{"compound": "CH3CH2OH* → CH3CHOH* + H* step on the (0001) facet of Ru precovered with 1.3 hfac per nm²", "system": "1.59 nm² cell, hfac: hexafluoroacetylacetonate", "method": "harmonic transition-state theory on r2SCAN+rVV10//rev-vdW-DF2", "remark": "the same calculation in rev-vdW-DF2 missed its lab check on clean surfaces' barriers; any barrier to entering the layer is left out", "log10(reaction probability per collision from the gas) at 300 °C, site blocking by the layer ignored": 0.0}
{"compound": "solid Os(C11H17)(C7H5F6) (C11H17 has SMILES CCc1c(C)c(C)[c-](C)c1C, C7H5F6 has SMILES C=C(C=C([CH2-])C(F)(F)F)C(F)(F)F)", "system": "molecular crystal, space group P21, 2 formula units per primitive cell, hypothetical packing copied from the Ru analogue", "method": "rev-vdW-DF2", "average Os–C bond length [Å]": 2.206, "closest approach of carbon and hydrogen atoms in different molecules [Å]": 2.64, "closest intermolecular H···H contact [Å]": 2.30, "closest intermolecular C···C contact [Å]": 3.50}
{"compound": "monoclinic ZrO2", "space_group": "P21/c", "system": "Si on Zr's site next to Ti on Zr's site, charge +1, spin 1/2, about C1 symmetry, nucleus: Si with 4 O at 1.64 to 1.68 Å, part of the defect, 2.83 Å from the atom with the most spin", "method": "DD-PBE0 on HSE06 geometries", "remark": "a lower, rearranged state exists", "net spin within the atom's Voronoi cell [electrons]": -0.004}
{"compound": "ordered Si0.5Ge0.5", "space_group": "F-43m", "system": "Si PKA, bonded to 4 Ge, 144-atom cell at 0 K, kicked along [-1 0.15 0.55], 46° from pointing at a bonded neighbour, on a line that passes 1.1 Å from the Ge atom 4.5 Å ahead", "method": "r2SCAN molecular dynamics", "remark": "not checked against measurements; may depend on the cell's size, as an interstitial ended nearer an image of its vacancy; the damage lies in a narrow window, as a stronger kick left none; from the kinematics of one head-on collision with a free atom", "threshold H ion energy for any lasting displacement damage [eV]": 212, "threshold He ion energy for any lasting displacement damage [eV]": 65.0, "threshold B ion energy for any lasting displacement damage [eV]": 35.4, "threshold F ion energy for any lasting displacement damage [eV]": 29.5, "threshold Ar ion energy for any lasting displacement damage [eV]": 29.3, "threshold As ion energy for any lasting displacement damage [eV]": 35.8}
{"compound": "amorphous InGaZnO4 with a low mass density of 5.24 g cm⁻³", "system": "In atom (neighbours O at 2.03, 2.03, 2.13, 2.27 and 2.35 Å; nearest metal Zn at 3.08 Å; 3.29 Å from the defect) at an O vacancy holding one H (charge 0; as H on metal; the missing O was bonded to 2 In and 1 Ga; nearest metals Ga at 2.0 Å, In at 2.3 Å, In at 2.9 Å, Ga at 3.0 Å and In at 3.5 Å)", "method": "HSE06 on r2SCAN geometries", "remark": "a learned potential made the glass; it may ionize in a larger cell; this form is never the stable one in HSE06", "s-orbital spin population in the atom's PAW sphere [electrons]": 0.012, "p-orbital spin population in the atom's PAW sphere [electrons]": 0.005, "d-orbital spin population in the atom's PAW sphere [electrons]": 0.002}
{"compound": "As_2O≡Ga• near Al2O3 on cation-terminated In0.5Ga0.5As(001)", "system": "0.5 Å into the In0.5Ga0.5As from interface 1, the upper cation-terminated (001) face of In0.5Ga0.5As against Al2O3, total charge 0, reaction: among the atoms of Ga-H + HCl, a step that breaks Cl-H and forms In-Cl, Al-O and H-H", "method": "r2SCAN+rVV10", "remark": "one path at one site in one model; the H2 is bound to the site; the products have a lower arrangement; not checked against measurements", "energy of the final configuration relative to an isolated uncharged passivated centre and one HCl molecule in vacuum [eV]": -0.40}
{"compound": "clean anatase TiO2(101)", "system": "surface Ti atom (bonded to 5 O, and to Cl of the adsorbate; 0.8 Å below the adsorbate-free surface's top heavy atom) beside intact adsorbed HCl, coverage 0.86 per nm²", "method": "PBEsol ΔSCF on r2SCAN+rVV10 geometries", "remark": "its lab check passed, but had no case like this; less sure for a transition metal in a compound", "ΔEB(Ti 2p3/2) relative to the substrate line [eV]": -0.03}
{"compound": "α-cristobalite SiO2(101) with a single-silanol density of 4.9 nm⁻²", "system": "band of the O-C stretch of CH3 bonded to O (the 2nd highest in wavenumber of 3 such; one mode per cell) at the reacting site before the step O-Hf(OMe)3* + H2O → O-Hf(OH)(OMe)2* + MeOH (earlier: Hf(OMe)4 monomer binds at O-H and loses OMe as MeOH), 1.6 nm² cell", "method": "r2SCAN+rVV10", "remark": "not checked against measurements", "infrared band strength per cell for out-of-plane polarisation [km/mol]": 45}
{"compound": "amorphous multicomponent oxide with In, Ga and Zn cations in a mole ratio of 10:1:1", "system": "O atom (bonded to 3 In; 3.36 Å from the defect) at an O vacancy (charge 0; the missing O was bonded to 3 In and 1 Zn; nearest metals In at 2.1 Å, In at 2.1 Å, Zn at 2.6 Å, In at 2.9 Å and Zn at 3.7 Å)", "method": "HSE06 on r2SCAN geometries", "remark": "such values missed their lab check; a learned potential made the glass", "nuclear quadrupole coupling constant C_Q of ¹⁷O [MHz]": 3.25}
{"compound": "vitreous HfSiO4", "system": "reaction Si-O + HCl → Si-Cl + H-O of one molecule with one Si-O bond, at one 1.65 Å bond picked as typical, with the attacked Si bonded to 4 O, and the leaving O to 1 Si and 2 Hf at angles of 125° and 137° to the bond", "method": "r2SCAN+rVV10", "remark": "this method missed its lab check on reaction energies; a learned potential made the glass; other bonds change too; the search is unsure in glasses with a metal", "reaction energy relative to the gas-phase molecule and the pristine glass (negative = exothermic) [eV]": 0.91}
{"compound": "unmodified AlN (10-10) surface", "system": "ordered monolayer of the carboxylic acid C7H5F9O2 (R-COOH → RCOO* + H*, R = 1H,1H,2H,2H-perfluorohexyl, H* on a surface anion), 2.16 molecules per nm², 1 per cell", "method": "rev-vdW-DF2", "remark": "this kind of calculation missed its lab check; such tilts were far too large", "angle between the chain axis and the surface normal [deg]": 80}
{"compound": "3C-silicon carbide", "system": "Na_C, charge +2, 1 unpaired electron, Na relaxed off the site, no free-carrier scattering", "method": "PBEsol (partly with r2SCAN force constants) + T-matrix and Boltzmann transport", "remark": "the same calculation in r2SCAN missed its lab check on dopants that give free carriers; the defect's scattering is probably a little low; leaves out scattering by the defect's spin or reorientation; rough, as it's largely extrapolated to long waves; from a small supercell, whose images affect the defect strongly; rough, as an atom is too loosely held to be harmonic", "lattice thermal conductivity κL (300 K, 1e21 defects/cm³) [W m⁻¹ K⁻¹]": 55.9}
{"compound": "amorphous multicomponent oxide with In, Ga and Zn cations in a mole ratio of 5:1:6", "system": "Zn atom (with a share of the trapped electrons; neighbours O at 1.97, 2.01 and 2.16 Å; nearest metal In at 2.71 Å; 1.57 Å from the defect) at an O vacancy (charge 0; the missing O was bonded to 3 In and 1 Zn; nearest metals Zn at 1.6 Å, In at 2.1 Å, In at 2.3 Å, In at 2.8 Å and In at 2.9 Å)", "method": "HSE06 on r2SCAN geometries", "remark": "such values missed their lab check; a learned potential made the glass", "⁶⁷Zn quadrupole coupling C_Q (eQV_zz/h) [MHz]": 20.1, "electric field gradient asymmetry parameter": 0.71}
{"compound": "8-formula-unit SrTiO3 perovskite supercell with 4 Bi substituted for Sr and 4 Sc for Ti", "system": "one quasi-random cell, stress-free, space group Cc, pseudocubic axes a ≤ b ≤ c, single domain at 0 K and fixed strain", "method": "LDA", "remark": "the same calculation in r2SCAN+rVV10 missed its lab check; a very soft mode makes the permittivity uncertain along one axis; the cell is polar, so this may be a frozen ferroelectric's response; omits the quantum motion that keeps real SrTiO3 non-polar", "static relative permittivity εr (lowest principal value)": 38.0, "second-largest principal static dielectric constant": 43.2, "static dielectric constant κ along the highest-permittivity principal axis": 223}
{"compound": "amorphous Ga-Zn oxide (Ga:Zn = 1:5)", "system": "O atom (bonded to 4 Zn; 2.65 Å from the defect) at interstitial H (charge -1; as H on metal; nearest metals Zn at 1.7 Å, Zn at 1.7 Å, Zn at 2.2 Å, Zn at 2.8 Å and Zn at 3.4 Å)", "method": "HSE06 on r2SCAN geometries", "remark": "such values missed their lab check; a learned potential made the glass; usually not the lowest form at this charge", "nuclear quadrupole coupling constant C_Q of ¹⁷O [MHz]": -2.09}
{"compound": "amorphous In-Zn mixed oxide with a molar In-to-Zn ratio of 5:1", "system": "O atom (of a hydroxyl; neighbours In at 2.26 Å (which has 5 O), In at 2.26 Å (6 O), In at 2.30 Å (5 O); H at 1.020 Å; 1.02 Å from the defect) at interstitial H (charge +1; as a hydroxyl; nearest metals In at 2.6 Å, In at 2.6 Å, In at 2.6 Å, In at 2.8 Å and Zn at 2.8 Å), 1 eV broadening, energy scale calibrated to ZnO's measured peak", "method": "r2SCAN with half a core hole", "remark": "such values missed their lab check; a learned potential made the glass; includes a lasting rearrangement of the glass", "rising-edge energy at 0.25 Mb in the O K-edge absorption spectrum [eV]": 532.68, "center of mass of the O K-edge XAS spectrum between 528 and 548 eV [eV]": 539.75, "energy of the 1st of 3 peaks in the oxygen K-edge X-ray absorption spectrum [eV]": 534.0, "O K-edge photoabsorption peak location (no. 2 of 3) [eV]": 537.2, "O K-edge photoabsorption peak location (no. 3 of 3) [eV]": 540.4}
{"compound": "Si_1 on Pt(111)", "method": "transition-state theory on r2SCAN+rVV10", "remark": "this method missed its lab check on barriers; the program warned about an electronic state", "hop frequency per pathway in the easiest direction at 25 °C [s⁻¹]": 3.7e+06, "hop frequency per pathway in the easiest direction at 100 °C [s⁻¹]": 6.3e+07, "hop frequency per pathway in the easiest direction at 250 °C [s⁻¹]": 1.6e+09, "hop frequency per pathway in the easiest direction at 400 °C [s⁻¹]": 9.9e+09}
{"compound": "protolytic cleavage of a ligand from AlF3 by CH3C(O)OH yielding Al(CH3C(O)O)F2 and HF in the gas phase", "method": "CCSD(T)//ωB97X-D3(BJ)", "remark": "the same calculation in ωB97M-V missed its lab check on activation energies; the saddle lies below the separated products", "activation enthalpy at 298 K relative to the separated reactants on the singlet surface [kJ/mol]": -54.7}
{"compound": "rutile germanium dioxide", "space_group": "P4_2/mnm", "system": "Tc_Ge, charge +2, spin 1/2, about D2h symmetry, nucleus: Ge with 6 O at 1.84 to 1.92 Å, 2.96 Å from the atom with the most spin, mean of 2 alike", "method": "r2SCAN on HSE06 geometries", "CQ(⁷³Ge) [MHz]": 11.1, "net spin within the atom's Voronoi cell [electrons]": 0.019}
{"compound": "AlP (F-43m) at 6.25% Si occupancy of the Al site (1.5×10²¹ Si atoms per cm³)", "system": "periodic array of neutral dopants, at the undoped r2SCAN lattice, no spin-orbit coupling", "method": "r²SCAN", "remark": "the same calculation in HSE06 missed its lab check", "calculated ΔEg on doping (host-like band edges) [eV]": -0.034}
{"compound": "reaction MoH2Cp2(g) + 2/3 H2(g) → Mo(s) + 10/3 CH3CCH(g)", "method": "ωB97M-V with measured sublimation enthalpies", "remark": "this method missed its lab check", "reaction enthalpy at 298 K [eV]": 3.36}
{"compound": "hydroxyl-terminated hexagonal La2O3(0001) with a surface OH density of 10.0 nm⁻²", "system": "reaction O-H* + O-AlCl2* → (O)2AlCl* + HCl (later ligand exchange; following O-H* + AlCl3 → O-AlCl2* + HCl; the grafted Al is bonded to one O and one OH of the surface), 1.20 nm² cell", "method": "r2SCAN+rVV10", "remark": "this method missed its lab check on barriers; the initial surface has a lower form; the products lie above the transition state; the saddle covers only part of the step", "activation energy Ea [eV]": 0.26}
{"compound": "reaction Ir(EtCp)(chd)(g) + 3/2 O3(g) → Ir(s) + cyclo[C(CHCH3)CHCHCHCH](g) + C6H6(g) + 3/2 O2(g) + 3/2 H2O(g)", "system": "chd: 1,3-cyclohexadiene", "method": "RPBE//rev-vdW-DF2", "remark": "this method missed its lab check, putting depositions too far uphill", "ΔE_rxn (electronic) [eV]": -5.60, "reaction free energy at 200 °C with each gas at 1 bar [eV]": -7.63, "reaction free energy at 300 °C with each gas at 1 bar [eV]": -8.04, "reaction free energy at 400 °C with each gas at 1 bar [eV]": -8.44}
{"compound": "reaction Sc(Me-amd)(Cp)* → Sc(Me-amd)* + (Cp)* on Sc/Si-terminated ScSi(010) (axes c < a < b)", "system": "Me-amd: N,N'-dimethylacetamidinate", "method": "optB88-vdW//rev-vdW-DF2", "remark": "the same calculation in rev-vdW-DF2 missed its lab check", "Ea from the adsorbed reactant [eV]": 1.64}
{"compound": "Ge-Si oxidation in GeH(SiH3)(OH)-SiH3 (cluster model for SiGe) by peroxyethanoic acid with added HF, aqueous", "system": "3 further explicit waters, etchant at 1 mol/L, its parts already together, multistep oxidation", "method": "ωB97M-V/SMD//B3LYP-D4", "remark": "this method missed its lab check; the change with temperature is unreliable; ωB97M-V's barriers for Ge and SiGe are far above those from measured etch rates", "Δ‡G at 80 °C (greatest increase from the reactants or any preceding local minimum) [kJ/mol]": 92.2, "common logarithm of the transition-state theory (TST) rate per bond per second with 1 molar pre-associated etchant at 80 °C": -0.8}
{"compound": "cobalt aluminide (CoAl)", "space_group": "Pm-3m", "system": "in shear on (112) along [-1-11], other stresses relaxed", "method": "RPBE", "remark": "the same calculation in r2SCAN missed its lab check", "τ_ideal (true shear stress, first peak) [GPa]": 11.1}
{"compound": "free-standing rutile (P42/mnm) SnO2(110) slab with 6 cation layers", "system": "2×1 cell, bare, doped with 2 Ga for Sn and 1 O vacancy per 43 Å² cell, dopants in the outermost cation layer", "method": "r2SCAN on r2SCAN+rVV10 geometries", "remark": "not checked against measurements", "solution energy (taking up β-Ga2O3 and giving off rutile SnO2) [eV per Ga]": 0.279, "change in vacuum-level discontinuity on dopant incorporation (surface near the dopants minus remote surface) [eV]": 0.09}
{"compound": "antipolar o-Hf0.5Zr0.5O2 (Pbca) with 9.38% of cation sites occupied by Al and 9.38% by V", "system": "stress-free, one quasi-random Hf13Zr13Al3V3O64 cell", "method": "LDA", "remark": "not checked against measurements", "shortest pseudocubic lattice parameter [Å]": 4.915, "intermediate pseudocubic lattice parameter [Å]": 4.993, "longest pseudocubic axis [Å]": 5.136}
{"compound": "reaction AlCpCl* → Al(Cp)* + Cl* on Al-terminated NiAl(100)", "method": "optB88-vdW//rev-vdW-DF2", "remark": "the same calculation in rev-vdW-DF2 missed its lab check; an adsorbate's ring lies on the surface, and has nearly left its metal", "Ea from the adsorbed reactant [eV]": 0.44}
{"compound": "W", "space_group": "Im-3m", "system": "randomly placed Rh atoms on W sites, 3.0 per 100 lattice sites", "method": "GGA-PBEsol", "density of states at the Fermi level [states/(eV atom)]": 0.57}
{"compound": "diamond-cubic Ge", "space_group": "Fd-3m", "system": "Co on Ge's site, at the measured lattice, charge -1, spin 1, about C3v symmetry, nucleus: Ge with 4 Ge at 2.44 to 2.46 Å, 3.98 Å from the atom with the most spin, mean of 6 alike", "method": "PBEsol on HSE06 geometries", "remark": "a mean over unlike nuclei or directions; sensitive to the k-mesh", "net spin within the atom's Voronoi cell [electrons]": 0.024}
{"compound": "reaction Zr(CH3O)(MeCp)2(CH3)* → Zr(CH3O)(MeCp)2(CH2)* + H* on Al-terminated D023-ZrAl3(110)", "method": "RPBE//rev-vdW-DF2", "energy of the activated complex relative to the reactant in the gas phase [eV]": 1.11}